Computed values

When Ir substituting for Ni in L12 PtNi3 [Pm-3m] (1 in 24) is calculated with LDA, the average DOS within approximately ±0.4 eV of the Fermi level is 1.603 states/eV per atom, the DOS spin polarization near E_F is -42.64 %, the net spin magnetic moment per cell is 17.67 Bohr magnetons and the maximum spin magnetic moment on a single atom is 0.745 Bohr magnetons.
When tetragonal RuCoNiAl [I-4m2] is calculated with N12, the average DOS within approximately ±0.4 eV of the Fermi level is 1.191 states/eV per atom, the DOS spin polarization near E_F is -30.84 % and the maximum spin magnetic moment on a single atom is 1.301 Bohr magnetons.
We ran r2SCAN+SOC on a neutral Ir-on-Sc antisite defect in trigonal Sc3IrGa5 [P31m] (27-site supercell) and found that its average DOS within approximately ±0.4 eV of the Fermi level is 0.343 states/eV per atom.
We ran r²SCAN on Cr substituting for W (site 3 of 3) in Ta6W5Al [C2/m] (1 in 10) and found that its average DOS within approximately ±0.4 eV of the Fermi level is 0.676 states/eV per atom.
When an Au atom occupying an Ag lattice site in tetragonal Ca4MgAg [P4/mmm] (1/4 substitution) is calculated with rev-vdW-DF2, the average DOS within approximately ±0.4 eV of the Fermi level is 0.861 states/eV per atom.
When tetragonal VCoPt14 [P4/mmm] is calculated with LDA, the average DOS within approximately ±0.4 eV of the Fermi level is 1.297 states/eV per atom, the DOS spin polarization near E_F is -9.34 % and the maximum spin magnetic moment on a single atom is 1.968 Bohr magnetons.
We ran AM05 on a neutral Ga-on-Ti antisite defect (14-fold site) in tetragonal Ti6Ga2N [P4/mmm] (36-site supercell) and found that its average DOS within approximately ±0.4 eV of the Fermi level is 1.048 states/eV per atom.
When a Pd atom occupying a Ru lattice site (site 2 of 3) in tetragonal Ru5NiAl6 [P4/mmm] (1/20 substitution) is calculated with HSE, the average DOS within approximately ±0.4 eV of the Fermi level is 0.420 states/eV per atom.
When a neutral Ge-on-Mo antisite defect in tetragonal WMoGeSi3 [P4/mmm] (48-site supercell) is calculated with r²SCAN, the average DOS within approximately ±0.4 eV of the Fermi level is 0.188 states/eV per atom.
When MnCoO4 [Imma] is calculated with r²SCAN (remark: doubtful: the average over energy may be far from the value at the Fermi level itself, and can even change the other way), the average DOS within approximately ±0.4 eV of the Fermi level is 0.216 states/eV per atom and the DOS spin polarization near E_F is -90.77 %.
When a neutral In vacancy in In4Ga3AlSe8 [P-42m] (32-atom cell) is calculated with MS-PBEl (remark: doubtful: a reported test of magnetic order or of stability may not show what is said of it), the average DOS within approximately ±0.4 eV of the Fermi level is 0.230 states/eV per atom.
When cubic YB6 [Pm-3m] is calculated with r²SCAN, the average DOS within approximately ±0.4 eV of the Fermi level is 0.118 states/eV per atom.
We ran r2SCAN-L on trigonal CuAl3 [P-3m1] and found that its average DOS within approximately ±0.4 eV of the Fermi level is 0.356 states/eV per atom.
We ran TM on monoclinic Y4SiPTeSe [P2/m] and found that its average DOS within approximately ±0.4 eV of the Fermi level is 0.265 states/eV per atom and its mixing energy relative to Y4SiPSe2 and Y4SiPTe2 in the P2/m structure is 14.38 meV per atom.
When cubic Ba2WInO6 [Fm-3m] is calculated with HSE (remark: doubtful: the cells may be in different spin or electronic states, so their differences needn't come from the stated change), the average DOS within approximately ±0.4 eV of the Fermi level is 0.541 states/eV per atom.
When a Pb atom occupying a Ga lattice site in Heusler ScPd2Ga (25% Pb substitution) is calculated with WC, the average DOS within approximately ±0.4 eV of the Fermi level is 0.511 states/eV per atom.
When a neutral Ru interstitial in monoclinic LaRuSn [C2/m] (36-site supercell) is calculated with rev-vdW-DF2, the average DOS within approximately ±0.4 eV of the Fermi level is 0.598 states/eV per atom.
When a Si atom occupying a Ge lattice site in monoclinic Ti5GeSb2 [C2/c] (1/4 substitution) is calculated with SG4, the average DOS within approximately ±0.4 eV of the Fermi level is 0.894 states/eV per atom.
We ran r²SCAN on a neutral Ti-on-Ta antisite defect (site 1 of 2) in rhombohedral TiTa2NbC3 [R3m] (28-site supercell) and found that its average DOS within approximately ±0.4 eV of the Fermi level is 0.491 states/eV per atom.
We ran r²SCAN on a neutral La-site vacancy (next to 1 As, 2 Bi and 3 Se) in monoclinic La4BiAsSe2 [P2/m] (32-site supercell) and found that its average DOS within approximately ±0.4 eV of the Fermi level is 0.355 states/eV per atom.
We ran BEEF-vdW on a neutral Al-on-Sn antisite (4-fold site) in La2Ir4AlSn3 [P-4m2] (30-atom cell) and found that its average DOS within approximately ±0.4 eV of the Fermi level is 0.616 states/eV per atom.
When trigonal NbMoCoAl9 [P312] is calculated with HSE, the average DOS within approximately ±0.4 eV of the Fermi level is 0.392 states/eV per atom.
When ZrCu3 [C2/m] is calculated with r²SCAN, the average DOS within approximately ±0.4 eV of the Fermi level is 0.827 states/eV per atom.
When an Al atom occupying a Ga lattice site (site 2 of 3) in orthorhombic Sr2Au3Ga4Sb [C222] (1/12 substitution) is calculated with GGA-PBEsol, the average DOS within approximately ±0.4 eV of the Fermi level is 0.377 states/eV per atom.
We ran r²SCAN on a Mn atom occupying a Cu lattice site (site 1 of 4) in zeta-Cu10Sn3 [P63/m] (1/20 substitution) and found that its average DOS within approximately ±0.4 eV of the Fermi level is 0.236 states/eV per atom, its DOS spin polarization near E_F is -9.56 %, its net spin magnetic moment per cell is 4.123 Bohr magnetons and its maximum spin magnetic moment on a single atom is 4.087 Bohr magnetons.
We ran GGA-PBEsol on Mn substituting for Fe in FePd6In [P4/mmm] (1 in 4) and found that its average DOS within approximately ±0.4 eV of the Fermi level is 0.777 states/eV per atom, its DOS spin polarization near E_F is -7.69 %, its net spin magnetic moment per cell is 16.8 Bohr magnetons and its maximum spin magnetic moment on a single atom is 3.792 Bohr magnetons.
When a Re atom occupying a Sr lattice site in tetragonal SrCuO2 (1/8 substitution) is calculated with LDA, the average DOS within approximately ±0.4 eV of the Fermi level is 0.233 states/eV per atom and the DOS spin polarization near E_F is -5.08 %.
When a Cr atom occupying a Mo lattice site (6-fold site) in trigonal HfMoCN [P31m] (11.1% Cr substitution) is calculated with r2SCAN+rVV10, the average DOS within approximately ±0.4 eV of the Fermi level is 0.415 states/eV per atom.
When a Sb atom occupying a Sc lattice site in AlB2-type ScB2 [P6/mmm] (1/8 substitution) is calculated with LDA, the average DOS within approximately ±0.4 eV of the Fermi level is 0.311 states/eV per atom.
We ran HISS on Ga substituting for Al in TiMo5Al2 [R-3m] (1 in 8) and found that its average DOS within approximately ±0.4 eV of the Fermi level is 0.838 states/eV per atom.
When a Ge atom occupying a C lattice site in tetragonal LaPt2B2C [I4/mmm] (1/5 substitution) is calculated with r²SCAN, the average DOS within approximately ±0.4 eV of the Fermi level is 0.355 states/eV per atom.
We ran optB88-vdW on an Ag atom occupying a Pt lattice site in cubic Rh7Pt [Fm-3m] (1/4 substitution) and found that its average DOS within approximately ±0.4 eV of the Fermi level is 1.446 states/eV per atom.